Calculated properties

Q: What does r2SCAN give for Ca$_3$Cu$_{11}$ (#71)?
A: The width of the energy range where the principal components of Re ε differ in sign is 0.00 eV and the mean ε2 over 800–2500 nm (interband only, no Drude term) is 35.

Task: estimate the r2SCAN result for Hf$_6$SiBi$_2$ (#189).
Answer: density of states at the Fermi energy including spin-orbit interaction 0.53 per eV per atom

Q: What does r2SCAN give for Sc$_2$CoPdC (#123)?
A: The carbon electric field gradient (V$_{zz}$) is -2.26 ×10²¹ V/m² and the carbon electric field gradient (EFG) asymmetry parameter is 0.00.

Task: estimate the r2SCAN result for Tl$_2$Pt$_5$S$_6$ (#14).
Answer: shear elastic modulus 23.4 GPa, Young's modulus of elasticity 63.4 GPa, Poisson coefficient 0.35, theoretical density 9.58 g/cm3, bulk modulus 71.0 GPa and universal elastic anisotropy index 1.6

Q: What does r2SCAN give for Rb3Ca2HgF9 (P-3m1)?
A: The distance to the convex hull is 6 meV atom⁻¹, the cohesive energy E$_c$ is 4.19 eV atom⁻¹, the theoretical density is 4.36 g/cm3 and the formation enthalpy with spin-orbit coupling is -3.196 eV atom⁻¹.

Task: estimate the r2SCAN result for the 193Ir Mössbauer spectrum of HfIrSn (P-62m).
Answer: mean IS (vs. metallic Ir) 0.61 mm/s

Q: What does r²SCAN+rVV10 give for LiBaPmSe$_3$ (#11)?
A: The magnitude of e²qQ/h at the Ba site is 16.4 MHz and the highest nuclear quadrupole resonance frequency of barium is 8.64 MHz.

Task: estimate the r2SCAN result for Cs$_2$RbMnH$_6$ (#139).
Answer: number of electrons in occupied 5p states per Cs atom 6.0, normalized first moment of the occupied Cs 5p projected density of states about the VBM -10.15 eV, number of electrons in occupied 4p states per Rb atom 6.0, normalized first moment of the occupied Rb 4p projected density of states about the VBM -13.08 eV, number of electrons in occupied 3d states per Mn atom 5.3 and normalized first moment of the occupied Mn 3d projected density of states about the VBM -4.06 eV

Q: What does r2SCAN give for Li2EuSiSe4 (I-42m)?
A: The average net Bader charge per Li atom is 0.89 e, the average net Bader charge per Eu atom is 1.49 e, the average net Bader charge per Si atom is 2.27 e and the average net Bader charge per Se atom is -1.38 e.

Q: What does r2SCAN give for HfTi$_3$Mn$_8$ (#156)?
A: The size of the spin moment per hafnium atom with spin-orbit interaction included is 0.17 μB and the size of the spin moment per titanium atom with spin-orbit interaction included is 0.54 μB.

Task: estimate the r²SCAN shifted to the HSE06 gap result for Cs2Ce2O5 (C2/m).
Answer: direct absorption onset at α = 1 μm⁻¹ 3.91 eV, theoretical E$_{onset}$ − E$_g$ 0.09 eV, direct absorption onset at α = 10 μm⁻¹ 4.06 eV, linear absorption coefficient (direct transitions, 589 nm) 0.00 per μm and ideal solar cell efficiency η (thickness L = 0.5 μm, direct absorption) 0.1 %

Task: estimate the r2SCAN result for HfPt$_3$Zn$_2$ (#164).
Answer: volume-normalised absorption cross-section of a small spherical particle in water over 400–700 nm 24 μm²/μm³ and volume-normalised absorption cross-section of a small spherical particle in water over 700–1350 nm 4.2 μm²/μm³

Task: estimate the r²SCAN+rVV10 result for C4H6N2O4S (P-1).
Answer: number of electrons in occupied 2p states per N atom 3.4, normalized first moment of the occupied N 2p projected density of states about the VBM -5.45 eV, number of electrons in occupied 3p states per S atom 1.3 and normalized first moment of the occupied S 3p projected density of states about the VBM -5.88 eV

Task: estimate the HSE06 result for K$_6$HF$_5$ (#12).
Answer: theoretical VBM–CBM gap 5.81 eV

Task: estimate the r²SCAN+U+rVV10 result for Na$_3$Tl$_3$CoBr$_8$ (#166).
Answer: minimum cobalt–bromine bond distance d$_{min}$ 2.65 Å, minimum sodium–bromine bond distance d$_{min}$ 2.92 Å and minimum thallium–bromine bond distance d$_{min}$ 3.27 Å

Q: What does r²SCAN+rVV10 give for K$_2$UOSe$_3$ (#71)?
A: The Bader volume averaged over K sites is 21.8 Å^3, the Bader volume averaged over U sites is 17.3 Å^3, the Bader volume averaged over O sites is 15.2 Å^3 and the Bader volume averaged over Se sites is 39.3 Å^3.

Q: What does r2SCAN give for tetragonal scheelite bismuth vanadate (#88)?
A: The C$_{16}$ is -21.7 GPa.

Q: What does r²SCAN+rVV10 give for La3Sb2As (Immm)?
A: The theoretical VBM–CBM gap is 0.00 eV.

Task: estimate the r²SCAN+U result for MgTi$_2$O$_4$ (#1).
Answer: VB effective density of states at 300 K 4.7e+20 cm⁻³, separation of the two highest valence bands in the VBM spin channel 0.01 eV and ΔE to VB top of opposite spin 0.05 eV

Q: What does r2SCAN give for Hf$_3$PtN (#63)?
A: The interband part of Im ε(ω) at a photon energy of 3 eV is 9.5 and the interband part of Im ε(ω) at a photon energy of 5 eV is 9.4.

Task: estimate the r2SCAN result for BaSr$_3$Ga (#12).
Answer: bulk modulus B 16 GPa

Q: What does GW (G₀W₀@r²SCAN) give for bismuth tetratitanate (Bi$_2$Ti$_4$O$_{11}$) (#15)?
A: The theoretical minimum direct energy gap is 4.16 eV, the spectral weight of the quasiparticle peak at the VBM is 0.75, the Z factor at the conduction band edge is 0.74, the theoretical fundamental gap including spin–orbit effects is 3.83 eV and the theoretical minimum direct band gap with spin-orbit coupling is 4.15 eV.
Experimentally, it has an optical gap of 3.24 eV (monoclinic, powder, UV-Vis diffuse reflectance).

Q: What does r²SCAN+U give for La4Ni3O10 (Cmce)?
A: The R(450 nm) is 12 %, the R(550 nm) is 11 %, the R(633 nm) is 10 % and the R(650 nm) is 11 %.

Task: estimate the r2SCAN result for Rh$_2$AuBi$_2$ (#127).
Answer: worst-axis resistivity scaling figure of merit ρ$_0$ × λ 29.8 ×10⁻¹⁶ Ω m²